Calculated properties

When neutral antisite Co on the Fe sublattice in FeCoPd2 (space group #139) (32-atom simulation cell) is calculated with DFT-PBEsol, the N(E) within ~0.4 eV of EF is 0.941 states/eV per atom, the degree of spin polarisation around EF is -65.73 %, the total spin magnetic moment of the cell is 43.34 Bohr magnetons and the largest local spin magnetic moment μ_spin is 3.047 Bohr magnetons.
When a H-on-N substitution in WC-type TaN (25% H-doped) is calculated with DFT-PBEsol, the N(E) within ~0.4 eV of EF is 0.352 states/eV per atom.
We ran DFT (r2SCAN) on a Cl-on-S substitution in Sc2InS (space group #166) (substituted fraction x = 1/7) and found that its N(E) within ~0.4 eV of EF is 0.461 states/eV per atom.
We ran DFT (r2SCAN) on Ag2V3S6Te (space group #189) and found that its N(E) within ~0.4 eV of EF is 0.426 states/eV per atom.
We ran DFT-PBEsol on a Mn-on-Mg substitution (site 1 of 2) in Mg3Sc4Se8 (space group #12) (substituted fraction x = 1/6) and found that its N(E) within ~0.4 eV of EF is 0.325 states/eV per atom, its degree of spin polarisation around EF is -6.12 %, its total spin magnetic moment of the cell is 4.546 Bohr magnetons and its largest local spin magnetic moment μ_spin is 4.155 Bohr magnetons.
When ZrTiCSe (space group #186) is calculated with hybrid DFT (HSE06), the N(E) within ~0.4 eV of EF is 0.214 states/eV per atom.
We ran DFT (r2SCAN) on the neutral Ga self-interstitial in LaYNi4Ga2 (space group #187) (32-atom simulation cell) and found that its N(E) within ~0.4 eV of EF is 0.633 states/eV per atom.
We ran DFT-PBEsol on Ta2MoCo9 (space group #123) and found that its N(E) within ~0.4 eV of EF is 0.962 states/eV per atom.